{"compound": "ordered Sn0.25Ge0.375Si0.375", "space_group": "P3m1", "method": "GFN1-xTB (tight binding)", "bulk elastic modulus [GPa]": 66}